Calculated properties

Si(100)-(2×1) with one Si–OH and one Si–H on every dimer (same-side OH ordering along the row), reaction O-H* + AlMe3 → O-AlMe2* + CH4 (first ligand exchange), cell area 1.18 nm²
functional: r²SCAN+rVV10
zero-point energy correction to the activation barrier from the adsorbed state: -0.13 eV
zero-point energy correction to the transition-state energy relative to the separated reactants: -0.04 eV
zero-point correction to the adsorption energy of the unreacted molecule: 0.09 eV
change in zero-point energy from isolated reactants to isolated products: 0.06 eV

amorphous SiO2 terminated with free OH groups at 1.4 per nm², etch step (*O)3Si(OH) + HCl(g) → (*O)2SiCl(OH) + *OH (HCl breaking the Si-O back bond), four-coordinate Si site, Si-O = 1.62/1.64/1.64/1.66 Å in the initial state, 1.66 Å bond dissociates, 1.45 nm² periodic cell
functional: r²SCAN+rVV10
remark: one patch of a glass that a learned potential made; one site of one small amorphous model; other bonds change too; the surface is metastable, as it has a lower form
ZPE correction to the activation energy from the adsorbed state: 0.05 eV
ZPE correction to the transition-state energy relative to the separated reactants: 0.11 eV
zero-point vibrational energy (ZPVE) contribution to the reaction energy from isolated reactants to product: 0.14 eV

clean (100) surface of TiN, etch step *NH + HCl(g) → Cl (on 1 Ti) + *NH-H (HCl splitting its H-Cl bond; once the site has reacted with 1 HCl), 1.16 nm² supercell
functional: r²SCAN+rVV10
zero-point correction to the activation barrier from the adsorbed state: -0.05 eV
zero-point energy correction to the transition-state energy, relative to the separated reactants: 0.00 eV
ΔZPE of adsorption before reaction: 0.05 eV
change in zero-point energy from the separated reactants to the product: 0.14 eV

bare monoclinic HfO2(-111), reaction Hf(NEtMe)4 → Hf(NEtMe)3* + NEtMe* (dissociative adsorption), 1.31 nm² cell
functional: r²SCAN+rVV10
remark: a more strongly bound state lies off this path; crowded by its periodic images; the saddle covers only a later part of the step
zero-point energy correction to the activation energy from the adsorbed state: -0.01 eV